According to DD-r²SCAN, Te on O's site in monoclinic HfO2 in P21/c (on the O site with 4 Hf neighbours at a mean 2.20 Å, net spin 0 μB at charge +4 and 1 μB at charge +3) (remark: it has rearranged away from the named sites; one charge is never the lowest (negative U); an unsure charge correction; from an extrapolated curve; such barriers missed their lab check, and real ones can be far lower) has a classical barrier for electron capture at charge state +4 (configuration-coordinate diagram) of 0.96 eV. According to HISS, Os on Zr's site in monoclinic ZrO2 in P21/c (net spin 1 μB at charge -3 and 0 μB at charge -4, in a metastable form at charge -4) (remark: one charge is never the lowest (negative U); it has rearranged away from the named sites; such barriers missed their lab check, and real ones can be far lower) has a classical barrier for electron capture at charge state -3 (configuration-coordinate diagram) of 0.15 eV and a Marcus activation energy for electron capture by the defect in charge state -3 of 0.16 eV.